Crystal & Space group & Case & Functional & Result \\
\hline
AgGaSeTe & P4/mmm & - & PET-OMAD-S (machine-learned potential) & frequency of the lowest Γ-point optical mode (negative values denote imaginary frequencies) -56.96 1/cm \\
TiSnS$_{4}$ & Pc & - & PBEsol & formation enthalpy -0.73 eV per atom \\
ScGe2SbTe5 & P3m1 & -1% uniaxial strain along [1-100] & rev-vdW-DF2 & V/N 29.0 Å³/atom \\
body-centered cubic tantalum & - & +4.5% biaxial strain in the (110) plane & PBEsol & density of states within about 0.2 eV of the Fermi energy 1.447 states/eV per atom; average Fermi velocity 5.500 10⁵ m/s; strain energy 55.26 meV atom⁻¹; mean biaxial stress (tension positive) 9.651 GPa \\